First-principles data

DFT (PBEsol) run on Al₃Mn₄Ta(110) (P4/mmm, tetragonal), 4.2 Å film finished: E_surf = 2.11 J m-2
HSE06 hybrid DFT run on HfOsAs (P-62m), (10-10) surface, 11.3 Å film (remark: doubtful: it includes the strain energy of another functional's geometry) finished: E_surf = 2.24 J m-2
r2SCAN meta-GGA run on BaCa₂Ga₂Zn₂(112̄0) (R3̄m, rhombohedral), 6.8 Å film finished: E_surf = 0.83 J m-2
DFT (PBEsol) run on CdPb₂SnTe₄(112̄0) (R3m, rhombohedral), 6.7 Å film finished: E_surf = 0.42 J m-2
DFT (PBEsol) run on HgS₂Sn(100) (P1̄, triclinic), 11.2 Å film finished: E_surf = 0.28 J m-2
DFT (PBEsol) run on BCo₆Ta₂(111) (Fm3̄m, cubic), 16.9 Å film finished: E_surf = 2.91 J m-2
r2SCAN meta-GGA run on S₂SnSr(100) (P2₁/m, monoclinic), 8.4 Å film finished: E_surf = 0.42 J m-2
DFT (PBEsol) run on CuNi₅(112̄0) (P6̄m2, hexagonal), 7.4 Å film finished: E_surf = 2.55 J m-2
DFT-LDA run on CaZn2GaAl (I-4m2), (100) surface, 6.1 Å film (remark: doubtful: it includes the strain energy of another functional's geometry) finished: E_surf = 1.36 J m-2
MACE-MPA-0 (machine-learned potential) run on Al₃MnNi₂(110) (P4/mmm, tetragonal), 7.9 Å film finished: E_surf = 1.62 J m-2
PET-OMat-S (machine-learned potential) run on AlCo₂Si(110) (Fm3̄m, cubic), 3.9 Å film finished: E_surf = 1.60 J m-2
HSE06 hybrid DFT run on beta-TaNO (P21/c), (100) surface, 4.9 Å film finished: E_surf = 1.22 J m-2
DFT (PBEsol) run on Ca2Au2Zn (P4/mbm), (100) surface, 3.7 Å film finished: E_surf = 0.86 J m-2
r2SCAN meta-GGA run on Sc₂SiTe(101̄0) (R3̄m, rhombohedral), 6.8 Å film finished: E_surf = 1.00 J m-2
DFT-LDA run on CrNiP₂Sr(100) (I4̄m2, tetragonal), 3.8 Å film (remark: doubtful: it includes the strain energy of another functional's geometry) finished: E_surf = 1.59 J m-2
SevenNet-0 (machine-learned potential) run on Cs₂GeSeTe(010) (P2₁/m, monoclinic), 6.6 Å film finished: E_surf = 0.12 J m-2
N12 run on ordered Ti₂Ge₀.₅Si₀.₅(101) (P4/mcc, tetragonal), 9.6 Å film (remark: doubtful: it includes the strain energy of another functional's geometry) finished: E_surf = 2.33 J m-2
MS-B86bl run on Cr₃Pd₂(110) (I4/mmm, tetragonal), 3.9 Å film (remark: doubtful: it includes the strain energy of another functional's geometry) finished: E_surf = 2.04 J m-2
PET-OMat-S (machine-learned potential) run on Mo₄Nb₂W₃(112̄0) (P3̄m1, trigonal), 8.9 Å film finished: E_surf = 2.85 J m-2
MACE-MPA-0+D3(BJ) (machine-learned potential) run on SrZnO2 (P3121), (10-10) surface, 16.3 Å film finished: E_surf = 1.22 J m-2
SevenNet-l3i5 (machine-learned potential) run on LaNRhSi(100) (P4/nmm, tetragonal), 4.0 Å film finished: E_surf = 1.00 J m-2
HSE06 hybrid DFT run on LaRuSi₂(010) (P2₁/m, monoclinic), 8.2 Å film (remark: doubtful: it includes the strain energy of another functional's geometry) finished: E_surf = 1.54 J m-2
r2SCAN meta-GGA run on CoRh₄(112̄0) (R3̄m, rhombohedral), 7.9 Å film finished: E_surf = 2.48 J m-2
WC run on PoRa(110) (Fm3̄m, cubic), 12.9 Å film (remark: doubtful: it includes the strain energy of another functional's geometry) finished: E_surf = 0.49 J m-2
r2SCAN meta-GGA run on TaZn3 (P63/mmc), (0001) surface, 11.1 Å film finished: E_surf = 1.93 J m-2
optPBE-vdW run on ordered Ga₀.₈Al₀.₂P₀.₆Sb₀.₄(010) (Cm, monoclinic), 8.1 Å film (remark: doubtful: it includes the strain energy of another functional's geometry) finished: E_surf = 0.67 J m-2
r2SCAN+D4 run on GaNO₂Zn₂(100) (Cmc2₁, orthorhombic), 9.6 Å film finished: E_surf = 1.14 J m-2
r2SCAN meta-GGA run on ordered Mg₀.₅Hg₀.₅S(100) (Pna2₁, orthorhombic), 10.6 Å film finished: E_surf = 0.40 J m-2
PET-OMAD-S (machine-learned potential) run on PbSSnTe(110) (P2₁/m, monoclinic), 11.0 Å film finished: E_surf = 0.28 J m-2
DFT-LDA run on CuF₆Pt(101̄0) (R3̄, rhombohedral), 5.8 Å film (remark: doubtful: it includes the strain energy of another functional's geometry) finished: E_surf = 0.86 J m-2
BEEF-vdW run on AuBaCoP(100) (P4/nmm, tetragonal), 7.6 Å film (remark: doubtful: it includes the strain energy of another functional's geometry) finished: E_surf = 0.74 J m-2
DFT (PBEsol) run on O₄RuTi(001) (P2₁/c, monoclinic), 7.3 Å film finished: E_surf = 1.45 J m-2